Crystal & Symmetry & System & Method & Remark & Result \\
\hline
rock-salt MgO & - & gallium–hydrogen complex ($\mathrm{Ga_{Mg}}$–$\mathrm{H_{i}}$), charge state 0 & DFT-r2SCAN & such values missed their lab check & initial-state O 1s binding-energy shift from the perfect crystal (mean over 3 atoms 2.2 Å from the defect's centre) -0.90 eV; initial-state O 1s binding-energy shift from the perfect crystal (mean over 3 atoms 2.4 Å from the defect's centre) 0.98 eV; initial-state O 1s binding-energy shift from the perfect crystal (one atom 3.1 Å from the defect's centre) 0.07 eV \\
α-Al$_2$O$_3$ & - & substitutional lead on the aluminum site ($\mathrm{Pb_{Al}}$), charge 0, spin 1/2, about C3 symmetry, nucleus: Al with 6 O at 1.81 to 1.99 Å, 3.17 Å from the atom with the most spin, mean of 3 alike & r2SCAN on HSE06 geometries & - & quadrupole coupling eQVzz/h of ²⁷Al -4.05 MHz; net spin on the atom (in its Voronoi cell) -0.001 electrons \\
amorphous Ga-Zn oxide (Ga:Zn = 1:1) & - & O atom (bonded to 3 Ga at 1.86 to 2.03 Å), defect-free, quenched sample 8 & LAK on r2SCAN geometries & such values missed their lab check; a learned potential made the glass; the sign means little, as η is near 1 & quadrupole coupling C_Q of ¹⁷O 4.72 MHz \\
GaN(10-10) surface passivated with one fluorine atom on every top-layer gallium and one hydrogen atom on every top-layer nitrogen & - & etch step *GaF + *NH + HCl(g) → *GaF-Cl + *NH-H (HCl splitting its H-Cl bond over GaF and NH), 0.99 nm² slab model & HSE06-D3(BJ)//r2SCAN+rVV10 & - & computed gap of the thin slab with its surface states (before the step) 3.85 eV; highest occupied level of the slab (before the step, relative to vacuum) -8.71 eV; lowest unoccupied level of the slab (before the step, relative to vacuum) -4.86 eV; computed gap of the thin slab with its surface states (at the transition state) 3.86 eV; computed gap of the thin slab with its surface states (with the products adsorbed) 3.86 eV \\
reaction Al(N(CH3)2)(Me-amd)* → Al(Me-amd)* + N(CH3)2* on Al/Cu-terminated θ-CuAl2(101) & - & Me-amd: N,N'-dimethylacetamidinate & harmonic transition-state theory on rev-vdW-DF2 & this method missed its lab check on barriers & log10 of the forward rate constant in s⁻¹ (200 °C) 5.3; log10 of the forward rate constant in s⁻¹ (300 °C) 6.7; log10 of the forward rate constant in s⁻¹ (400 °C) 7.8; log10 of the backward rate constant in s⁻¹ (300 °C, per site at unit coverages) 9.5 \\
OSG network (SiCOH) of composition Si$_{32}$C$_{16}$O$_{48}$H$_{32}$ whose bridging units are 25% CH$_2$ & - & reaction Si-O + H2S → Si-SH + H-O of one molecule with one Si-O bond, for one representative 1.62 Å Si–O bond, attacked Si coordinated by 3 O and 1 C, leaving O by 2 Si, Si–O–Si angle 133° & r2SCAN+rVV10 & this method missed its lab check on reaction energies; the glass is a bond-switching model; the attacked bond doesn't fully break & reaction energy (from the free gas and the empty glass, negative if favourable) 1.75 eV \\
β-Ga$_2$O$_3$ & No. 12 & titanium–zinc complex ($\mathrm{Ti_{Ga}}$–$\mathrm{Zn_{Ga}}$), minimum-energy configuration at every charge state & DFT-HSE06 & its two charges lie on unlike sites or axes; not checked against measurements & transition level above valence band (0/-1) 4.06 eV; pressure coefficient of the transition level's height above the valence band (0/-1) 11 meV/GPa; pressure coefficient of the transition level's depth below the conduction band (0/-1) 36 meV/GPa \\
ZrSi2 & Cmcm & He trapped at a vacancy of Si, the lowest of the inequivalent Si sites, He next to 4 Zr and 6 Si & DFT-r2SCAN & - & Bader charge of He -0.11 e; Bader volume of He 5.9 Å³ \\